Simulation summary

crystal & space group & theory & incompressibility [GPa] \\
\hline
Ti2InSb3 & P-4m2 & PBEsol & 94 \\
Cu5Ag & F-43m & MACE-MPA-0 (machine-learned potential) & 108 \\
AgCuAl2 & Pmm2 & PBEsol & 116 \\
AgScTe2 & P-4m2 & PBEsol & 45 \\
MgMoRh2 & P4/mmm & PBEsol & 179 \\
Ta3CrRu4 & Im-3m & PET-OMat-S (machine-learned potential) & 226 \\
BaPdTe & I41md & PBEsol & 60 \\
ordered Si0.5Ge0.125Sn0.375 & Amm2 & PBEsol & 64 \\
Ta2Ti2CN & P-3m1 & PET-MAD-S 1.6 (machine-learned potential) & 204 \\
TiWP2 & P-3m1 & MACE-MPA-0 (machine-learned potential) & 256 \\
BiSb3Se6 & Pm & rVV10 & 38 \\
Y2Zr2ZnCd3 & I4mm & PBEsol & 83 \\